Q: What does RPBE//r²SCAN+rVV10 give for the reaction Ti* + 4 HCOOH(g) → Ti vacancy holding 4 H + Ti(HCOO)4(g) at a top Ti atom (originally bonded to 5 O) on bare anatase TiO2(101) (1.55 nm² cell) (remark: r2SCAN+rVV10 missed its lab check on which materials etch; the last uptake includes an O atom's return to its site)?
A: The overall reaction energy per atom removed is 0.43 eV.